When gaseous RuF6 is calculated with ωB97M(2)//PBE0-D3(BJ), the E(BS singlet) − E(triplet) is 28.3 kJ mol⁻¹.
When gaseous RhHF2 is calculated with ωB97M(2)//PBE0-D3(BJ), the E(BS singlet) − E(triplet) is 31.1 kJ mol⁻¹.
We ran ωB97M(2)//PBE0-D3(BJ) on gaseous [V(SH)4]2 (remark: a ground state's spin is unsure) and found that its E(BS singlet) − E(triplet) is 1.1 kJ mol⁻¹.
We ran PBE0-D3(BJ) on gaseous CoI (remark: spin-orbit coupling is treated only roughly) and found that its E(BS singlet) − E(triplet) is 73.9 kJ mol⁻¹.